Relaxed structures from a DFT study of these cases:
- Pt on Si's site with added H near the interface of SiO2 on Si(001)
- Pt on Si's site near the interface of SiO2 on Si(001)

They can include metastable forms and reference structures, such as a clean host or a free molecule. Learned potentials proposed many of the starting structures, and made any amorphous part.

A periodic cell (H6O86PtSi165, charge -2), relaxed in r2SCAN:
258
Lattice="12.1738 0 0 0 12.1738 0 -0.3008 0.1299 29.8115" pbc="T T T"
O 5.969 6.078 0.089
Si 9.347 11.246 0.123
O 3.809 1.394 0.193
Si 2.458 8.954 0.403
Si 2.26 0.923 0.535
O 10.406 10.085 0.484
Si 4.483 5.556 0.635
Si 11.727 7.68 0.636
Si 7.102 10.568 0.63
Si 5.288 1.926 0.684
Si 11.901 3.915 0.727
Si 7.456 6.622 0.669
Si 9.554 3.288 0.893
O 9.867 0.308 1.012
Si 2.309 10.986 1.678
Si 3.508 7.341 1.82
Si 6.101 0.086 1.919
Si 1.111 2.436 1.936
Si 7.192 8.591 1.932
Si 10.899 9.43 1.931
Si 8.404 4.969 2.032
Si 12.092 5.871 1.984
Si 4.817 3.738 2.061
Si 9.651 1.4 2.22
Si 4.155 11.571 3.142
Si 5.311 8.014 3.241
Si 0.499 10.425 3.167
Si 2.908 3.15 3.307
Si 1.751 6.65 3.261
Si 9.025 9.099 3.335
Si 7.789 0.698 3.431
Si 11.575 1.789 3.441
Si 6.631 4.289 3.409
Si 10.235 5.563 3.388
Si 1.104 8.558 4.548
Si 3.524 1.23 4.558
Si 5.972 6.181 4.643
Si 4.724 9.814 4.623
Si 10.865 3.68 4.687
Si 2.346 4.923 4.722
Si 8.417 10.972 4.671
Si 12.101 12.119 4.725
Si 7.184 2.486 4.79
Si 9.63 7.35 4.766
Si 1.756 0.623 6.015
Si 5.305 1.844 6.022
Si 0.498 4.317 6.05
Si 4.177 5.537 6.042
Si 11.498 7.986 6.028
Si 2.905 9.169 5.979
Si 6.558 10.386 6.005
Si 9.053 3.074 6.07
Si 7.774 6.74 6.062
Si 10.231 11.572 6.053
Si 5.944 0.031 7.389
Si 9.638 1.242 7.416
Si 1.113 2.462 7.372
Si 4.744 3.682 7.385
Si 8.416 4.898 7.402
Si 12.071 6.147 7.397
Si 3.533 7.361 7.383
Si 7.154 8.574 7.393
Si 10.849 9.777 7.426
Si 2.33 10.986 7.383
Si 7.774 0.657 8.748
Si 2.921 3.086 8.749
Si 6.586 4.271 8.736
Si 8.984 9.163 8.747
Si 11.463 1.882 8.76
Si 10.236 5.537 8.755
Si 1.719 6.736 8.757
Si 5.351 7.95 8.772
Si 0.503 10.43 8.764
Si 4.133 11.582 8.771
Si -0.102 0.088 10.145
Si 3.516 1.259 10.12
Si 7.177 2.478 10.137
Si 10.886 3.724 10.13
Si 2.335 4.9 10.122
Si 5.972 6.084 10.097
Si 9.564 7.335 10.11
Si 1.081 8.576 10.082
Si 4.716 9.759 10.141
Si 8.379 11 10.093
Si 11.4 7.969 11.399
Si 10.203 11.633 11.44
Si 1.709 0.707 11.546
Si 5.33 1.871 11.497
Si 9.027 3.132 11.457
Si 0.529 4.369 11.528
Si 4.171 5.487 11.476
Si 7.761 6.695 11.505
Si 2.892 9.078 11.483
Si 6.554 10.395 11.465
Si 9.618 1.303 12.788
Si 0.044 6.304 12.797
Si 3.385 7.186 12.849
Si 7.089 8.545 12.805
Si 10.779 9.786 12.757
Si 2.262 10.943 12.779
Si 5.943 12.219 12.841
Si 4.715 3.672 12.902
Si 8.434 4.892 12.915
Si 1.152 2.565 12.972
Si 10.388 5.621 14.125
Si 5.227 7.942 14.148
Si 8.93 9.192 14.099
Si 0.428 10.326 14.125
Si 4.08 11.537 14.133
Si 7.79 0.754 14.161
Si 11.409 1.886 14.194
Si 6.542 4.248 14.266
Pt 1.715 6.679 14.355
Si 2.978 3.153 14.46
Si 9.719 7.445 15.442
Si 8.338 11.056 15.418
Si 10.749 3.727 15.514
Si 5.984 6.195 15.477
Si 11.988 12.146 15.457
Si 3.527 1.109 15.602
Si 0.961 8.526 15.556
Si 4.666 9.756 15.565
Si 7.069 2.397 15.739
Si 2.623 5.112 15.85
O 11.942 3.811 16.641
Si 7.934 6.624 16.631
Si 6.392 10.903 16.723
Si 1.72 0.166 16.808
Si 8.785 3.586 16.847
Si 10.21 11.381 16.793
Si 11.258 8.51 16.887
Si 2.696 9.398 16.864
Si 5.484 1.006 16.951
O 8.241 5.104 17.177
Si 4.488 5.596 17.16
Si 0.966 4.623 17.417
O 10.606 9.915 17.443
O 2.254 10.898 17.414
H 9.923 0.138 17.918
O 7.756 7.636 17.907
H 5.106 4.506 17.983
O 1.23 1.022 18.112
O 6.907 10.208 18.144
O 11.552 7.656 18.249
O 3.028 8.451 18.198
O 9.23 3.102 18.36
O 1.447 3.62 18.641
Si 11.933 6.16 18.73
Si 4.167 7.385 18.681
Si 7.015 8.736 18.808
O 10.501 5.403 18.953
O 5.504 8.234 19.075
Si 4.737 1.222 19.211
Si 1.712 2.133 19.171
O 3.299 1.962 19.427
Si 9.74 4.109 19.528
O 4.574 11.889 19.858
O 5.767 2.061 20.153
O 0.517 6.317 20.156
O 3.747 6.768 20.169
O 7.865 8.85 20.184
O 10.789 3.298 20.432
O 8.498 4.639 20.415
O 0.86 1.878 20.537
H 2.252 11.039 20.508
O 6.128 5.734 20.752
Si 3.581 11.337 21.034
O 8.118 1.509 21.122
H 2.447 7.974 21.149
O 8.726 11.152 21.148
O 10.669 0.797 21.215
Si 11.589 2.143 21.192
Si 4.761 6.348 21.372
Si 6.642 2.033 21.502
Si 7.336 4.935 21.467
Si 8.139 9.696 21.523
Si 0.573 6.925 21.632
Si 9.167 0.423 21.686
O 4.2 10.001 21.71
O 1.743 8.025 21.806
O 11.345 7.627 22.027
O 6.771 3.539 22.079
O 3.465 0.295 22.197
O 4.067 5.205 22.286
O 5.144 7.641 22.261
O 6.744 9.809 22.328
O 9.217 9.019 22.503
O 0.785 5.658 22.627
Si 5.272 9.212 22.606
O 5.952 1.1 22.653
O 11.8 2.658 22.718
O 7.82 5.848 22.726
Si 4.415 1.119 23.196
O 3.937 2.658 23.158
O 9.991 4.564 23.206
Si 10.42 8.219 23.191
O 9.044 0.496 23.305
Si 3.916 4.211 23.548
Si 11.029 3.509 23.849
Si 8.974 5.651 23.839
O 9.769 7.031 24.095
O 2.491 4.486 24.249
Si 1.108 5.293 24.152
O 11.31 9.139 24.198
O 5.014 9.412 24.207
O 11.334 0.23 24.447
Si 9.885 0.927 24.601
O 4.3 0.452 24.682
O -0.058 4.318 24.736
O 5.068 4.498 24.663
O 10.13 2.516 24.754
O 1.741 11.985 24.945
O 1.192 6.652 25.011
O 4.805 7.039 25.145
O 8.384 5.122 25.245
Si 5.452 8.486 25.462
O 7.081 8.466 25.612
Si 0.261 12.141 25.584
Si 3.13 12.271 25.744
Si 4.951 5.596 25.846
Si 11.204 9.362 25.806
O 9.124 0.447 25.922
O 9.613 9.414 26.084
O -0.208 10.731 26.273
O 0.345 1.3 26.544
Si 1.146 7.363 26.455
O 2.283 8.516 26.492
O 11.888 8.117 26.605
Si 8.096 9.258 26.607
O 2.938 1.385 26.722
Si 7.757 5.073 26.726
O 3.681 5.214 26.749
O 6.28 5.725 26.747
O 3.344 10.997 26.714
O 7.479 10.75 26.779
O 4.838 8.959 26.892
O 7.478 3.546 27.166
Si 8.295 12.09 27.178
Si 3.341 9.474 27.253
Si 1.579 1.911 27.446
O 1.757 3.533 27.606
O 1.398 6.197 27.572
O 7.276 1.031 27.733
O 8.732 5.884 27.741
Si 2.484 4.99 27.8
O 8.185 8.483 28.02
Si 7.287 2.511 28.387
O 9.317 11.715 28.369
Si 8.737 7.154 28.788
O 3.015 9.388 28.837
O 1.277 1.192 28.867
H -0.179 4.291 29.127
O 5.887 2.604 29.215
H 6.031 10.486 29.185
O 8.556 2.79 29.34
O 3.164 5.151 29.261
O 10.268 7.422 29.315
O 0.661 8.461 29.805

A periodic cell (H6O86PtSi165, charge -4), relaxed in r2SCAN:
258
Lattice="12.1738 0 0 0 12.1738 0 -0.3008 0.1299 29.8115" pbc="T T T"
O 5.973 6.067 0.069
Si 9.35 11.247 0.123
O 3.802 1.396 0.164
Si 2.441 8.945 0.416
O 10.408 10.078 0.454
Si 2.26 0.925 0.558
Si 11.73 7.673 0.625
Si 7.11 10.573 0.642
Si 5.271 1.923 0.695
Si 11.897 3.903 0.742
Si 4.493 5.56 0.655
Si 7.452 6.604 0.692
Si 9.552 3.281 0.867
O 9.895 0.304 0.999
Si 2.315 10.985 1.679
Si 3.517 7.346 1.827
Si 6.106 0.091 1.929
Si 7.197 8.59 1.929
Si 10.908 9.423 1.911
Si 1.126 2.439 1.95
Si 8.423 4.953 2.041
Si 12.119 5.87 1.972
Si 4.825 3.739 2.071
Si 9.666 1.411 2.201
Si 4.162 11.567 3.143
Si 5.324 8.007 3.24
Si 0.505 10.413 3.151
Si 2.923 3.138 3.314
Si 1.758 6.654 3.253
Si 9.04 9.097 3.321
Si 7.816 0.698 3.423
Si 11.583 1.791 3.439
Si 6.648 4.289 3.418
Si 10.263 5.547 3.377
Si 1.131 8.557 4.542
Si 3.552 1.227 4.567
Si 5.999 6.188 4.648
Si 4.754 9.809 4.634
Si 10.902 3.681 4.686
Si 2.377 4.926 4.723
Si 9.665 7.346 4.75
Si 8.441 10.967 4.66
Si -0.039 12.116 4.714
Si 7.219 2.482 4.795
Si 1.787 0.614 6.019
Si 5.344 1.836 6.032
Si 4.211 5.534 6.05
Si 11.533 7.977 6.023
Si 2.936 9.161 5.989
Si 6.595 10.377 6.014
Si 10.268 11.563 6.043
Si 9.091 3.07 6.073
Si 0.54 4.311 6.06
Si 7.816 6.737 6.064
Si 9.688 1.232 7.406
Si 1.16 2.454 7.371
Si 4.791 3.68 7.385
Si 8.465 4.9 7.405
Si -0.051 6.145 7.395
Si 3.58 7.361 7.384
Si 7.207 8.571 7.399
Si 10.89 9.765 7.419
Si 2.375 10.98 7.379
Si 5.996 12.201 7.391
Si 7.837 0.642 8.746
Si 2.968 3.07 8.745
Si 6.637 4.265 8.741
Si 11.511 1.871 8.757
Si 10.291 5.526 8.755
Si 1.768 6.733 8.755
Si 5.404 7.937 8.769
Si 9.039 9.159 8.761
Si 0.546 10.414 8.754
Si 4.182 11.577 8.76
Si -0.052 0.07 10.137
Si 3.572 1.243 10.121
Si 7.257 2.467 10.134
Si 10.942 3.715 10.13
Si 2.394 4.891 10.116
Si 6.032 6.079 10.11
Si 9.629 7.324 10.115
Si 1.131 8.569 10.088
Si 4.775 9.756 10.134
Si 8.443 10.999 10.117
Si 11.459 7.956 11.417
Si 1.762 0.665 11.536
Si 5.41 1.845 11.468
Si 9.096 3.127 11.479
Si 0.592 4.356 11.522
Si 4.229 5.469 11.482
Si 7.832 6.68 11.512
Si 2.955 9.07 11.478
Si 6.609 10.378 11.473
Si 10.27 11.641 11.469
Si 9.71 1.32 12.836
Si 0.118 6.283 12.807
Si 3.427 7.182 12.84
Si 7.148 8.522 12.808
Si 10.829 9.778 12.771
Si 2.308 10.91 12.797
Si 5.996 12.207 12.836
Si 1.23 2.533 12.931
Si 4.831 3.636 12.867
Si 8.527 4.901 12.939
Si 5.285 7.902 14.148
Si 8.977 9.189 14.114
Si 4.138 11.503 14.136
Si 7.842 0.749 14.157
Si 11.527 1.933 14.24
Si 10.486 5.623 14.181
Si 0.469 10.289 14.159
Si 6.625 4.234 14.274
Si 3.095 3.045 14.367
Pt 1.776 6.675 14.362
Si 8.358 11.057 15.424
Si -0.111 12.155 15.439
Si 5.993 6.147 15.506
Si 9.771 7.46 15.48
Si 3.593 1.069 15.615
Si 11.009 3.791 15.62
Si 0.946 8.472 15.607
Si 4.723 9.714 15.555
Si 7.195 2.401 15.747
Si 2.655 4.947 15.693
Si 7.971 6.6 16.628
Si 6.413 10.89 16.749
Si 10.236 11.482 16.744
Si 1.782 0.077 16.819
Si 2.745 9.316 16.822
Si 8.965 3.587 16.851
Si 5.551 1.03 16.972
Si 0.784 4.357 16.95
Si 11.24 8.595 16.986
O 8.35 5.085 17.149
Si 4.439 5.485 17.137
O 10.624 10.044 17.447
O 2.344 10.814 17.384
O 0.396 5.776 17.669
H 9.943 0.279 17.837
O 7.806 7.592 17.931
H 5.113 4.436 17.976
O 1.275 0.768 18.221
O 3.059 8.392 18.178
O 6.891 10.154 18.17
O 1.021 3.378 18.274
O 9.305 3.128 18.408
O 11.333 7.886 18.475
Si 4.159 7.293 18.653
Si 7.017 8.674 18.81
Si 11.712 6.38 18.867
Si 1.59 2.099 19.054
O 10.361 5.529 19.092
O 5.521 8.113 19.054
Si 4.623 1.347 19.167
O 3.204 2.176 19.274
Si 9.687 4.161 19.593
O 4.371 12.026 19.822
O 5.624 2.14 20.191
O 0.438 6.351 20.204
O 3.706 6.73 20.16
O 7.844 8.817 20.205
O 8.387 4.583 20.442
O 0.8 1.962 20.481
O 10.759 3.422 20.53
H 2.152 11.008 20.562
O 6.066 5.714 20.811
Si 3.479 11.394 21.031
O 8 1.474 21.087
H 2.416 7.947 21.122
O 8.725 11.148 21.134
O 10.595 0.875 21.158
Si 11.548 2.201 21.189
Si 4.701 6.363 21.389
Si 6.543 2.03 21.504
Si 7.265 4.908 21.523
Si 8.124 9.697 21.52
Si 9.112 0.446 21.649
Si 0.551 6.939 21.684
O 4.207 10.101 21.688
O 1.757 8.005 21.826
O 6.715 3.51 22.143
O 11.34 7.664 22.082
O 3.338 0.342 22.204
O 5.08 7.696 22.221
O 4.002 5.249 22.336
O 6.728 9.829 22.32
O 9.193 9.034 22.522
O 5.857 1.069 22.633
Si 5.241 9.261 22.584
O 11.78 2.641 22.738
O 0.755 5.661 22.663
O 7.784 5.831 22.757
Si 4.33 1.128 23.197
O 3.895 2.68 23.172
O 9.973 4.569 23.218
Si 10.388 8.24 23.231
O 9.02 0.529 23.269
Si 3.873 4.229 23.581
Si 11 3.5 23.862
Si 8.95 5.647 23.862
O 9.734 7.036 24.109
Si 1.068 5.293 24.192
O 11.274 9.159 24.238
O 4.984 9.436 24.187
O 2.449 4.487 24.291
O 11.291 0.23 24.464
Si 9.838 0.924 24.594
O 4.238 0.446 24.674
O 5.035 4.507 24.683
O 10.088 2.512 24.758
O -0.096 4.308 24.759
O 1.135 6.657 25.04
O 1.688 11.982 24.961
O 4.792 7.053 25.114
O 8.368 5.11 25.261
Si 5.428 8.504 25.441
O 7.055 8.487 25.591
Si 0.215 12.158 25.613
Si 11.168 9.378 25.85
Si 3.082 12.268 25.755
O 9.054 0.424 25.889
Si 4.93 5.624 25.854
O 9.576 9.42 26.107
O -0.254 10.753 26.31
Si 1.115 7.371 26.49
O 2.258 8.517 26.493
O 0.315 1.323 26.556
O 11.86 8.133 26.635
Si 8.057 9.251 26.627
O 2.904 1.388 26.719
Si 7.729 5.073 26.743
O 6.266 5.761 26.737
O 3.311 10.993 26.713
O 3.653 5.265 26.75
O 7.439 10.74 26.798
O 4.812 8.965 26.869
O 7.411 3.55 27.156
Si 8.255 12.087 27.183
Si 3.318 9.471 27.264
Si 1.559 1.922 27.469
O 1.758 3.545 27.6
O 1.373 6.2 27.593
O 7.234 1.036 27.706
O 8.716 5.869 27.748
Si 2.474 5.005 27.824
O 8.144 8.447 28.015
Si 7.247 2.51 28.385
O 9.297 11.73 28.355
Si 8.727 7.136 28.811
O 3.01 9.377 28.84
O 1.266 1.195 28.877
H -0.166 4.256 29.141
O 5.851 2.6 29.204
H 6.045 10.507 29.188
O 8.527 2.786 29.31
O 3.171 5.158 29.266
O 10.269 7.418 29.287
O 0.658 8.451 29.755

A periodic cell (H6O86PtSi165, charge -3, net moment 1 μB), relaxed in r2SCAN:
258
Lattice="12.1738 0 0 0 12.1738 0 -0.3008 0.1299 29.8115" pbc="T T T"
O 5.978 6.065 0.084
Si 9.358 11.246 0.118
O 3.811 1.392 0.18
Si 2.455 8.945 0.412
Si 2.265 0.923 0.549
O 10.418 10.082 0.463
Si 11.734 7.674 0.629
Si 7.116 10.567 0.637
Si 5.284 1.921 0.697
Si 11.909 3.906 0.739
Si 4.495 5.554 0.651
Si 7.461 6.607 0.687
Si 9.563 3.282 0.879
O 9.89 0.305 0.999
Si 2.322 10.982 1.679
Si 3.522 7.341 1.827
Si 6.114 0.084 1.927
Si 1.129 2.435 1.948
Si 7.205 8.587 1.933
Si 10.913 9.425 1.917
Si 8.425 4.955 2.04
Si 12.116 5.869 1.979
Si 4.829 3.735 2.073
Si 9.669 1.403 2.207
Si 4.17 11.563 3.144
Si 5.329 8.006 3.244
Si 0.514 10.411 3.158
Si 2.926 3.137 3.316
Si 1.766 6.647 3.259
Si 9.046 9.094 3.327
Si 7.816 0.692 3.426
Si 11.589 1.784 3.44
Si 6.652 4.284 3.417
Si 10.261 5.549 3.384
Si 1.132 8.552 4.545
Si 3.553 1.222 4.564
Si 6 6.181 4.648
Si 4.755 9.807 4.631
Si 10.898 3.674 4.686
Si 2.376 4.92 4.725
Si 8.445 10.964 4.665
Si -0.039 12.111 4.717
Si 7.219 2.477 4.793
Si 9.664 7.344 4.757
Si 1.787 0.61 6.017
Si 5.343 1.833 6.027
Si 4.211 5.529 6.049
Si 11.532 7.974 6.026
Si 2.937 9.158 5.985
Si 6.595 10.375 6.01
Si 10.268 11.56 6.045
Si 9.089 3.065 6.072
Si 0.534 4.307 6.056
Si 7.813 6.735 6.065
Si 9.685 1.229 7.408
Si 1.154 2.45 7.371
Si 4.788 3.673 7.386
Si 8.461 4.893 7.403
Si -0.058 6.14 7.396
Si 3.578 7.355 7.385
Si 7.202 8.569 7.399
Si 10.887 9.763 7.42
Si 2.37 10.976 7.38
Si 5.993 12.198 7.389
Si 7.832 0.64 8.745
Si 2.964 3.066 8.745
Si 6.635 4.259 8.739
Si 11.508 1.869 8.759
Si 10.285 5.524 8.756
Si 1.764 6.728 8.755
Si 5.401 7.935 8.773
Si 9.034 9.157 8.758
Si 0.542 10.411 8.756
Si 4.179 11.571 8.76
Si -0.057 0.066 10.138
Si 3.565 1.238 10.117
Si 7.252 2.463 10.132
Si 10.938 3.713 10.132
Si 2.391 4.887 10.113
Si 6.03 6.073 10.105
Si 9.621 7.323 10.113
Si 1.126 8.565 10.084
Si 4.769 9.754 10.134
Si 8.436 10.996 10.114
Si 11.451 7.957 11.413
Si 1.756 0.661 11.535
Si 5.403 1.841 11.464
Si 9.091 3.124 11.479
Si 0.59 4.357 11.521
Si 4.228 5.463 11.475
Si 7.826 6.678 11.511
Si 2.948 9.067 11.473
Si 6.604 10.376 11.472
Si 10.263 11.64 11.467
Si 9.703 1.317 12.836
Si 0.109 6.288 12.805
Si 3.425 7.174 12.828
Si 7.138 8.519 12.808
Si 10.821 9.776 12.767
Si 2.299 10.904 12.795
Si 5.989 12.204 12.835
Si 1.225 2.531 12.929
Si 4.826 3.632 12.866
Si 8.522 4.897 12.94
Si 5.277 7.896 14.146
Si 8.969 9.187 14.111
Si 4.131 11.498 14.134
Si 7.834 0.746 14.154
Si 11.521 1.933 14.236
Si 10.476 5.621 14.18
Si 0.46 10.284 14.155
Si 6.621 4.229 14.274
Si 3.089 3.045 14.365
Pt 1.775 6.674 14.352
Si 8.35 11.054 15.42
Si -0.119 12.153 15.434
Si 5.986 6.141 15.503
Si 9.761 7.458 15.477
Si 3.587 1.064 15.61
Si 11.002 3.789 15.62
Si 0.936 8.463 15.603
Si 4.717 9.71 15.55
Si 7.188 2.396 15.747
Si 2.649 4.948 15.692
Si 7.962 6.6 16.626
Si 6.407 10.886 16.746
Si 10.229 11.48 16.741
Si 1.774 0.074 16.816
Si 2.74 9.306 16.817
Si 8.957 3.585 16.853
Si 5.543 1.026 16.971
Si 0.779 4.358 16.951
Si 11.231 8.588 16.986
O 8.341 5.083 17.137
Si 4.434 5.483 17.137
O 10.619 10.041 17.435
O 2.33 10.806 17.367
O 0.39 5.776 17.665
H 9.936 0.279 17.832
O 7.799 7.592 17.926
H 5.101 4.421 17.962
O 1.273 0.763 18.217
O 3.054 8.384 18.17
O 6.886 10.152 18.164
O 1.02 3.37 18.262
O 9.295 3.127 18.407
O 11.325 7.882 18.473
Si 4.155 7.29 18.657
Si 7.013 8.674 18.81
Si 11.706 6.376 18.867
O 5.516 8.114 19.048
Si 1.588 2.095 19.051
O 10.355 5.524 19.081
Si 4.619 1.342 19.17
O 3.202 2.175 19.266
Si 9.683 4.158 19.594
O 4.362 12.021 19.818
O 5.625 2.135 20.186
O 0.433 6.346 20.202
O 3.705 6.726 20.16
O 7.843 8.819 20.201
O 8.386 4.583 20.445
O 0.799 1.959 20.476
O 10.762 3.42 20.521
H 2.149 11.003 20.567
O 6.066 5.717 20.809
Si 3.475 11.391 21.034
O 8.002 1.478 21.086
H 2.41 7.957 21.12
O 8.72 11.15 21.129
O 10.594 0.874 21.155
Si 11.547 2.199 21.186
Si 4.7 6.361 21.392
Si 6.543 2.028 21.502
Si 7.262 4.908 21.524
Si 8.124 9.698 21.518
Si 9.111 0.445 21.647
Si 0.551 6.935 21.683
O 4.207 10.101 21.69
O 1.748 8.012 21.82
O 6.708 3.51 22.14
O 11.336 7.651 22.085
O 3.338 0.343 22.203
O 5.075 7.695 22.223
O 4.004 5.247 22.339
O 6.729 9.824 22.321
O 9.199 9.037 22.516
O 5.858 1.066 22.629
Si 5.241 9.259 22.585
O 11.781 2.643 22.733
O 0.769 5.658 22.659
O 7.781 5.827 22.761
Si 4.332 1.127 23.196
O 3.898 2.679 23.175
O 9.978 4.576 23.216
Si 10.387 8.239 23.23
O 9.02 0.527 23.268
Si 3.877 4.227 23.584
Si 11.002 3.503 23.857
Si 8.951 5.648 23.861
O 9.726 7.042 24.112
Si 1.074 5.291 24.19
O 11.276 9.156 24.237
O 4.988 9.434 24.189
O 2.456 4.487 24.3
O 11.292 0.231 24.464
Si 9.84 0.927 24.59
O 4.242 0.444 24.673
O 5.041 4.504 24.686
O 10.089 2.515 24.752
O -0.091 4.307 24.756
O 1.137 6.655 25.04
O 1.691 11.984 24.96
O 4.8 7.05 25.121
O 8.376 5.108 25.263
Si 5.433 8.503 25.442
O 7.06 8.486 25.598
Si 0.217 12.157 25.609
Si 11.173 9.378 25.847
Si 3.085 12.269 25.753
O 9.057 0.431 25.89
Si 4.938 5.62 25.856
O 9.582 9.422 26.111
O -0.249 10.752 26.309
Si 1.118 7.37 26.487
O 2.261 8.517 26.495
O 0.316 1.321 26.558
O 11.864 8.133 26.638
Si 8.062 9.254 26.626
O 2.909 1.389 26.719
Si 7.739 5.073 26.743
O 6.273 5.753 26.744
O 3.311 10.996 26.717
O 3.664 5.262 26.76
O 7.444 10.743 26.804
O 4.817 8.967 26.871
O 7.433 3.55 27.168
Si 8.265 12.088 27.182
Si 3.323 9.472 27.259
Si 1.562 1.923 27.461
O 1.758 3.545 27.604
O 1.379 6.202 27.596
O 7.25 1.034 27.727
Si 2.478 5.004 27.821
O 8.724 5.872 27.75
O 8.152 8.455 28.021
Si 7.266 2.511 28.394
O 9.309 11.725 28.355
Si 8.733 7.141 28.805
O 3.017 9.378 28.839
O 1.273 1.198 28.876
H -0.159 4.269 29.14
O 5.871 2.604 29.219
H 6.044 10.492 29.192
O 8.546 2.789 29.325
O 3.169 5.152 29.272
O 10.271 7.42 29.3
O 0.667 8.451 29.779
